Computed values

reaction of aqueous TeO(OH)2(H2O) with C2H4O2 to form Te(C2H3O2)(OH)3(H2O), ligand, in any protonation state: acetate / ωB97M-V/SMD//B3LYP-D4 with no outer waters (remark: not checked against measurements, and ωB97M-V/SMD's mean absolute error on binding constants is 9.3 log units) / log10 of the equilibrium constant at 25 °C 0.8 / standard Gibbs energy of reaction at 25 °C -4.8 kJ/mol
aqueous equilibrium [WO3(H2SiO4)]²⁻ + H4SiO4 + H2O ⇌ [WO2(H2SiO4)(H3SiO4)(OH)(H2O)]²⁻, ligand, in any protonation state: silicate / LC-ωPBE-D3(BJ)/SMD//B3LYP-D4 with no outer waters (remark: not checked against measurements, and ωB97M-V/SMD's mean absolute error on binding constants is 9.3 log units) / log10 of the equilibrium constant at 25 °C 1.3
[TiO(C2H4NO2)(OH)3(H2O)]²⁻(aq) + C2H5NO2(aq) ⇌ [TiO(C2H4NO2)2(OH)2]²⁻(aq) + 2 H2O, ligand, in any protonation state: glycinate / ωB97M-V/SMD//B3LYP-D4 with 12 explicit outer waters (remark: not checked against measurements, and ωB97M-V/SMD's mean absolute error on binding constants is 2.5 log units) / log10 of the equilibrium constant at 25 °C 5.4 / standard Gibbs energy of reaction at 25 °C -31.1 kJ/mol
the aqueous equilibrium [Zr(OH)4(H2O)2] + H3P2O7⁻ + H⁺ ⇌ [Zr(P2O7)(H2O)6], ligand, in any protonation state: pyrophosphate / r2SCAN-D4/SMD//B3LYP-D4 with no outer waters and a literature proton hydration energy (remark: not checked against measurements, and ωB97M-V/SMD's mean absolute error on binding constants is 9.3 log units) / log10 of the equilibrium constant at 25 °C 16.7
ligand exchange [VO2(C2H4O2)(H2O)3]⁺ + C2H4O2 → [VO2(C2H4O2)2(H2O)2]⁺ + H2O in water, ligand, in any protonation state: acetate / r2SCAN-D4/SMD//B3LYP-D4 with no outer waters (remark: not checked against measurements, and ωB97M-V/SMD's mean absolute error on binding constants is 9.3 log units) / log10 of the equilibrium constant at 25 °C -2.1
the aqueous equilibrium [WO(C6H4O2)(C6H5O2)(OH)] + C6H6O2 ⇌ [WO(C6H4O2)(C6H5O2)2] + H2O, ligand, in any protonation state: catecholate / PBE0-D3(BJ)/SMD//B3LYP-D4 with no outer waters (remark: not checked against measurements, and ωB97M-V/SMD's mean absolute error on binding constants is 9.3 log units) / log10 of the equilibrium constant at 25 °C -1.0
formation of [WO(C2O4)(OH)(H2O)2] from [WO(OH)3(H2O)2] and C2H2O4 in aqueous solution with release of 2 H2O, ligand, in any protonation state: oxalate / ωB97M-V/SMD//B3LYP-D4 with 12 explicit outer waters (remark: not checked against measurements, and ωB97M-V/SMD's mean absolute error on binding constants is 2.5 log units) / log10 of the equilibrium constant at 25 °C 6.0 / standard Gibbs energy of reaction at 25 °C -34.4 kJ/mol
the aqueous equilibrium [MoO(OH)3(H2O)] + C4H6O6 ⇌ [MoO(C4H4O6)(OH)(H2O)2] + H2O, ligand, in any protonation state: L-tartrate / LC-ωPBE-D3(BJ)/SMD//B3LYP-D4 with no outer waters (remark: not checked against measurements, and ωB97M-V/SMD's mean absolute error on binding constants is 9.3 log units) / log10 of the equilibrium constant at 25 °C 4.1
the aqueous equilibrium [Sn(C2O4)(OH)2(H2O)2] + C2H2O4 ⇌ [Sn(C2O4)2(H2O)2] + 2 H2O, ligand, in any protonation state: oxalate / ωB97M-V/C-PCM//B3LYP-D4 with no outer waters (remark: not checked against measurements, and ωB97M-V/SMD's mean absolute error on binding constants is 9.3 log units) / log10 of the equilibrium constant at 25 °C -0.6
VO2(C3H4O4)(H2O)3+ + C3H4O4 = VO(C3H3O4)(C3H4O4)(OH)+ + 3 H2O (in water), ligand, in any protonation state: malonate / ωB97M-V/SMD//B3LYP-D4 with no outer waters (remark: not checked against measurements, and ωB97M-V/SMD's mean absolute error on binding constants is 9.3 log units) / log10 of the equilibrium constant at 25 °C -1.1 / standard Gibbs energy of reaction at 25 °C 6.2 kJ/mol
formation of [Mo(C6H4O2)(OH)2(H2O)2] from [Mo(OH)4(H2O)2] and C6H6O2 in aqueous solution with release of 2 H2O, ligand, in any protonation state: catecholate / ωB97M-V/SMD//B3LYP-D4 with no outer waters (remark: not checked against measurements, and ωB97M-V/SMD's mean absolute error on binding constants is 9.3 log units) / log10 of the equilibrium constant at 25 °C 7.9 / standard Gibbs energy of reaction at 25 °C -45.2 kJ/mol
formation of [Te(C4H4O6)(OH)2] from [TeO(OH)2(H2O)] and C4H6O6 in aqueous solution with release of 2 H2O, ligand, in any protonation state: L-tartrate / PBE0-D3(BJ)/SMD//B3LYP-D4 with no outer waters (remark: not checked against measurements, and ωB97M-V/SMD's mean absolute error on binding constants is 9.3 log units) / log10 of the equilibrium constant at 25 °C 6.9
uptake of one C6H6O3 by aqueous [WO3(OH)]⁻ to form [WO2(C6H5O3)(OH)2]⁻, ligand, in any protonation state: maltolate / ωB97M-V/SMD//B3LYP-D4 with no outer waters (remark: not checked against measurements, and ωB97M-V/SMD's mean absolute error on binding constants is 9.3 log units) / log10 of the equilibrium constant at 25 °C 3.0 / standard Gibbs energy of reaction at 25 °C -17.1 kJ/mol
the aqueous equilibrium [Pt(OH)4(H2O)2] + C2H2O4 ⇌ [Pt(C2O4)(OH)2(H2O)2] + 2 H2O, ligand, in any protonation state: oxalate / ωB97M-V/SMD//B3LYP-D4 with no outer waters (remark: not checked against measurements, and ωB97M-V/SMD's mean absolute error on binding constants is 9.3 log units) / log10 of the equilibrium constant at 25 °C 13.2 / standard Gibbs energy of reaction at 25 °C -75.1 kJ/mol
[SiO2(OH)2]²⁻(aq) + C9H7NO(aq) ⇌ [SiO2(C9H6NO)(OH)]²⁻(aq) + H2O, ligand, in any protonation state: 8-hydroxyquinolinate / ωB97M-V/SMD//B3LYP-D4 with no outer waters (remark: not checked against measurements, and ωB97M-V/SMD's mean absolute error on binding constants is 9.3 log units) / log10 of the equilibrium constant at 25 °C -2.5 / standard Gibbs energy of reaction at 25 °C 14.0 kJ/mol
reaction [Hf(C2H5NO2)(OH)2(H2O)3]²⁺ + C2H5NO2 ⇌ [Hf(C2H4NO2)(C2H5NO2)(OH)(H2O)3]²⁺ + H2O in aqueous solution, ligand, in any protonation state: glycinate / r2SCAN-D4/SMD//B3LYP-D4 with 12 explicit outer waters (remark: not checked against measurements, and ωB97M-V/SMD's mean absolute error on binding constants is 2.5 log units) / log10 of the equilibrium constant at 25 °C -0.7